Computed values

crystal; system; functional; remark; Y 3d core-level shift relative to the same site in the perfect crystal [eV]; Y 3d core-level binding energy shift relative to the average over Y sites in the perfect crystal [eV]
cubic Y2O3; (V_{O}–Hf_{Y}) defect complex, charge -1, on the Y site with 6 O at 2.25 to 2.33 Å, atom: Y with 5 O at 2.26 to 2.33 Å, 2.3 Å from the defect; PBEsol ΔSCF on r2SCAN geometries; "such values missed their lab check, which had only other elements; less sure, as charge may have moved towards the hole"; -0.88; -0.81